Simulation summary

VASP (PBEsol) predicts that GaAs, doped with 10^17 cm⁻³ Mg and 10^15 cm⁻³ O, grown at 800 °C with anion share 0 (remark: an upper limit) has a log10 of the solubility per cm³ of 10.00.
Our DFT code (r²SCAN) gives CuAlO2 with 50% CuGaO2, doped with 10^20.7 cm⁻³ Mg, grown at 1050 °C with anion share 0.6 and copper share 1 and 10^0 bar of hydrogen, annealed at 500 °C (remark: hydrogen from H2 or its compound with the anion, whichever gives it the lower chemical potential; a lower limit) a log10 of the solubility per cm³ of 21.50.
Our DFT code (r²SCAN) predicts that (Be, Te) co-doped GaAs–40% AlAs (10^19.5 cm⁻³ Be, 10^19.45 cm⁻³ Te) grown at 900 °C and anion share 0.7 has a log10 of the solubility per cm³ of 20.52 and a supersaturation of -0.259 eV.
HSE (33% exact exchange) defect and phase energies in mass action predicts that Be-doped GaAs (10^20.5 cm⁻³) grown at 900 °C with an anion share of 0.7 has a log10 of the solubility per cm³ of 19.91 and a supersaturation of 0.270 eV.